Computed values

[HSE06 on r2SCAN geometries] low-density amorphous InGaZnO4 (4.75 g/cm³), O atom (bonded to 1 In and 2 Ga at 1.86 to 2.23 Å), defect-free, quenched sample 3 (remark: such values missed their lab check; a learned potential made the glass): electric quadrupole coupling constant C_Q of the O-17 nucleus = 5.99 MHz